Computed values

[WC] ordered Si0.125Ge0.875 (#215) (remark: doubtful: it includes the strain energy of another functional's geometry): ΔE_mix vs. Fd-3m Si and Fd-3m Ge = 7.009 meV atom⁻¹
[PBE] zinc blende Si0.5Ge0.5 (remark: doubtful): ΔE_mix vs. Fd-3m Si and Fd-3m Ge = 24.55 meV atom⁻¹